Simulation summary

[r2SCAN] tetragonal Ba2HfZrO6 [P4/mmm]: static dielectric constant = 44.8
[r2SCAN] orthorhombic BaLa2Ti3O10 [Cmcm]: static dielectric constant = 76.7
[r2SCAN] trigonal NaAsF6 [P312]: static dielectric constant = 3.9
[HSE06] orthorhombic CsK2BiF6 [Pmmm]: static dielectric constant = 24.3
[r2SCAN] rhombohedral CuNbN2 [R-3m]: static dielectric constant = 366.5
[r2SCAN+rVV10] orthorhombic K2PdS2 [Immm]: static dielectric constant = 8.4
[r2SCAN+rVV10] monoclinic AlVO4 [C2/m]: static dielectric constant = 19.7
[r2SCAN] LaSb5O12 [R-3m]: static dielectric constant = 12.1